a shorted capacitor of polar (Pca21) Hf0.5Zr0.5O2 (001) between Si-ended CoSi2(001) electrodes, 8 cation planes thick, ordered alloy, fluorite-type CoSi2 strained to fit the film, abrupt single-domain model, polarization counted from cubic fluorite, with 1/2 F added for each outermost cation at its top interface, polarized toward the top interface; r²SCAN+rVV10 (remark: not checked against measurements; the electrode is strained by up to 5.1%; includes any change in the interface's reconstruction); energy change from the stoichiometric interface (relative to F2 at 0 K, uncorrected): -3.70 eV per F added